Calculated properties

| crystal | symmetry | system | functional | remark | result |
|---|---|---|---|---|---|
| tetragonal HfCo2Al5 (100) | I4/mmm | 9.8 Å film | PBEsol | - | work function 4.52 eV |
| CdMn2Br6 | - | S_Br defect in a sheet, 1 in 24 | GAM | doubtful: it includes the strain energy of another functional's geometry | substitution energy 2.07 eV |
| Ba2CaTeO6 | - | thin film exposing the (110) face, about 12 Å thick, with Se for the outermost O | HISS+SOC | - | theoretical smallest direct gap 2.028 eV |
| monoclinic calcium metaniobate (CaNb2O6) | C2/m | (010) facet, 5.7 Å film | SG4 | doubtful: it includes the strain energy of another functional's geometry | surface energy 0.90 J/m2 |
| rhombohedral In3Te | R-3m | - | PBEsol | - | density of states within about 0.2 eV of the Fermi level 0.394 states/eV per atom; mean Fermi velocity 9.805 10⁵ m/s |
| SnInSbTe4 | R3m | sheet, 1 layer | r2SCAN+rVV10 | - | theoretical smallest direct gap 0.838 eV |
| HfVSe4 | P21/m | - | HSE06+D3(BJ) | doubtful: it includes the strain energy of another functional's geometry | formation energy -1.14 eV/atom |
| delafossite PdCoO2 | R-3m | Ru_Pd defect, 1 in 7 | TM | doubtful: it includes the strain energy of another functional's geometry | substitution energy 1.07 eV |